Calculated properties

| Compound | Space group | Functional | Remark | V/N [Å³ per atom] |
|---|---|---|---|---|
| Ir8Ni | Immm | HSE06 | - | 13.7 |
| Co3PtAl4 | R3 | HSE06 | doubtful | 13.5 |
| AuCu4 | I4/mmm | PET-OMat-S (machine-learned potential) | - | 13.1 |
| BaSr4Ta4O15 | P3m1 | HSE06 | - | 13.6 |
| Zr2TaS5Te | Cm | vdW-DF3-opt1 | - | 22.5 |
| Ta5WRu4 | P4/mmm | PET-OMAD-S (machine-learned potential) | - | 15.7 |
| CuIn2Sn2 | C2/c | PBEsol | - | 22.9 |
| ordered Ba0.5Sr1.5PdAg3Ga4 | Fmm2 | PBEsol | - | 21.1 |